First-principles data

- monoclinic HfO2 in P21/c, S on O's site next to a vacancy of O, charge -1, spin 1/2, on the O site with 3 Hf at a mean 2.08 Å and the O site with 3 Hf at a mean 2.08 Å, about C1 symmetry, nucleus: Hf with 7 O at 2.07 to 2.26 Å, 3.09 Å from the atom with the most spin: r2SCAN on HSE06 geometries (remark: hardly checked against measurements for such a metal; this charge is never the stable one; the orbital term is left out, and may be large; the isotropic part lacks core polarization) isotropic hyperfine coupling constant of ¹⁷⁷Hf -21.3 MHz, ¹⁷⁷Hf dipolar HFC A_dip (A∥ = A_iso + 2A_dip) 5.93 MHz